InSiTe3, 2D form, isotropic in-plane strain of -3%; HSEsol (remark: doubtful); hole mass (harmonic mean over directions) 0.269 m_e
SrAuIn (space group Pnma); hybrid DFT (HSE06); density of states within about 0.4 eV of the Fermi level 0.387 states/eV per atom
Rb2Li4UO6 (space group P-3m1); GAM; volume 15 Å³/atom
iridium copper oxide IrCuO4 (space group I41md, no. 109); SCAN+rVV10 (remark: doubtful: it includes the strain energy of another functional's geometry); formation energy -0.8 eV/atom
Cd3Mn9CN2 (space group P-3m1, no. 164); SevenNet-0 (machine-learned potential); bulk modulus 116 GPa
Mg2Cd6S5Se3 (space group P3m1), on the lattice of Mg2Zn6S5Se3; hybrid DFT (HSE06); calculated smallest direct gap 2.176 eV
Zn3P2O8 (space group P-1, no. 2), uniaxially strained by -2.25% along [010]; hybrid DFT (HSE06); lattice constant a 4.982 Å; lattice constant b 5.065 Å; lattice constant c 6.611 Å; density 4.342 g/cm³; mean distance to the nearest neighbour 1.631 Å; shortest distance from P to its first shell of neighbours 1.521 Å [experiment: unstrained Zn3P2O8 (monoclinic): density = 4 g/cm³ (288 K)]
BaOsF6 (space group R-3m), at 2.5 GPa; rMS-RPBEl; largest spin moment on one atom 1.614 μB
Zr8W intermetallic (space group I4/mmm, no. 139); DFT (r2SCAN); formation energy 0.1 eV/atom
C18H16N2S4 (space group P-1); DFT (r2SCAN) (remark: doubtful); hole mass (harmonic mean over directions) 5.107 m_e
Sn3CoNi12 intermetallic (space group P4/mmm, no. 123); DFT (r2SCAN); density 9.583 g/cm³; mean distance to the nearest neighbour 2.535 Å; lattice constant a 3.663 Å; lattice constant c 14.46 Å; mean distance from the Sn site to its 12 nearest neighbours 2.609 Å
barium strontium mercury oxide Ba2SrHgO4 (space group P2/m, no. 10); PET-OMat-S (machine-learned potential); bulk modulus 49 GPa